Calculated properties

According to DFT (LDA), a neutral vacancy on the O sublattice (next to 2 Ga and 2 Mg) in Mg₂Ga₃AlO₈ (R3m) (28-atom supercell) has a computed widest gap near the Fermi level of 1.762 eV and a computed gap between filled and empty levels of 1.762 eV.